Crystal	Symmetry	Functional	Result	observed
V₂TcO₇	Cmmm	r2SCAN+U	net magnetic moment μ 0.00 μB/atom	-
Ca₂BiI	R3̄m	r2SCAN	mean atomic volume 36.0 Å³ per atom	-
Cr₃GaN	P4̄m2	r2SCAN	shear modulus G 67.7 GPa; Young's modulus 173 GPa	-
NaCuF5	P21	r2SCAN	mean atomic volume 12.0 Å³ per atom	-
Sr₂MnRuO₆	I4/m	HSE06	mean atomic volume 11.9 Å³ per atom	-
KAgF₂	R3̄m	r2SCAN	E_form -2.02 eV per atom	-
Na₂AgAs	Cmcm	r2SCAN	ρ_calc 4.19 g/cm^3; energy relative to competing phases -57 meV per atom; atomisation energy per atom 2.45 eV per atom	-
Pd₂ZnAl	Fm3̄m	r2SCAN	net magnetic moment μ 0.00 μB/atom	-
MgZnC	F4̄3m	AFQMC on cohesion (against r2SCAN)	cohesive energy correction ΔE_coh from AFQMC -0.12 eV per atom	-
Rb₂SrF₄	Cmce	r2SCAN	net magnetic moment μ 0.00 μB/atom	-
RuSb2Te	Immm	r2SCAN	bulk modulus 95 GPa	-
rock-salt PbTe	Fm-3m	HSE06	calculated band gap E_g 1.20 eV	band gap 0.31 eV (cubic, 298 K)